Crystal & Space group & System & Functional & Remark & Result \\
\hline
MoIr6Rh & P-6m2 & neutral N interstitial, 24-atom cell, from the pure elements & r2SCAN+SOC & doubtful: it includes the strain energy of another functional's geometry & formation energy 2.52 eV \\
Sr$_5$N$_2$S$_2$ & #12 & (110) face, 13.4 Å film & PET-OMat-S+D3(BJ) (machine-learned potential) & - & surface energy 0.81 J/m2 \\